When Pt diffusion via vacancies in tungsten semicarbide (P-31m, #162) (substituting for W, as a complex with a vacant W site) is calculated with r²SCAN, the Q_Bader(Pt), lowest-energy state is -0.46 e, the magnetic moment of Pt in the lowest-energy state is 0 μB, the ground-state relaxation volume is -3.4 Å^3, the shortest Pt-C distance in the lowest-energy state is 2.16 Å and the shortest Pt-W distance in the lowest-energy state is 2.80 Å.